With r2SCAN, we obtain for a Si dangling bond (backed by three O) with added H near the interface of SiO2 on Si(001) (model 4) (3.3 Å into the amorphous SiO2 from interface 1) (remark: one site in one model; this method missed its lab check) a Si-H bond length (charge state 0) of 1.465 Å, a harmonic Si-H stretch wavenumber (charge state 0) of 2323 cm-1, an anharmonic Si-H stretch wavenumber (charge state 0) of 2262 cm-1, a harmonic Si-D stretch wavenumber (charge state 0) of 1671 cm-1 and an anharmonic Si-D stretch wavenumber (charge state 0) of 1640 cm-1.